DFT results

| formula | theory | result |
|---|---|---|
| (CH3)3CNH* decomposition to (CH3)3CN* + H* over Mo/N-terminated β-Mo2N(001) | rev-vdW-DF2 | TS N···H distance (bond cleavage) 1.45 Å; magnitude of the TS imaginary frequency with the slab atoms held fixed 1063 cm-1; net Bader charge of the adsorbate at the transition state -0.82 e; ZPE(TS) − ZPE(reactant state) -0.24 eV |
| reaction Ti(NH3)CpCl3* → Ti(NH2)CpCl3* + H* on N/Ti-terminated TiN(100) | rev-vdW-DF2 | TS N···H distance (bond cleavage) 1.32 Å; magnitude of the TS imaginary frequency with the slab atoms held fixed 1296 cm-1; net Bader charge of the adsorbate at the transition state -0.81 e; ZPE(TS) − ZPE(reactant state) -0.14 eV |
| the reaction CH3NH* → CH3N* + H* on Mo(110) | rev-vdW-DF2 | TS N···H distance (bond cleavage) 1.24 Å; magnitude of the TS imaginary frequency with the slab atoms held fixed 765 cm-1; net Bader charge of the adsorbate at the transition state -0.74 e; ZPE(TS) − ZPE(reactant state) -0.18 eV |
| elementary step NH(ads) + O(ads) → OH(ads) + N(ads) on Ru(10-11) | rev-vdW-DF2 | TS N···H distance (bond cleavage) 1.25 Å; H-O separation at the saddle point for the nascent bond 1.31 Å; magnitude of the TS imaginary frequency with the slab atoms held fixed 1445 cm-1; net Bader charge of the adsorbate at the transition state -1.37 e; ZPE(TS) − ZPE(reactant state) -0.13 eV |
| elementary step Ta(NH2)F3* → Ta(NH)F3* + H* on the N-terminated (10-11) surface of ε-phase TaN | rev-vdW-DF2 | TS N···H distance (bond cleavage) 1.35 Å; magnitude of the TS imaginary frequency with the slab atoms held fixed 1243 cm-1; net Bader charge of the adsorbate at the transition state -0.74 e; ZPE(TS) − ZPE(reactant state) -0.20 eV |